InGaZnO₄ [P2/m], In vacancy, with its cations ordered, on the In site with 6 O neighbours at a mean 2.19 Å, net spin 1 μB at charge -2 and 0 μB at charge -3 / r²SCAN / configuration-coordinate difference ΔQ between the q = -2 and q = -3 equilibrium geometries: 0.96 amu^½ Å / max. atomic displacement, -2/-3: 0.04 Å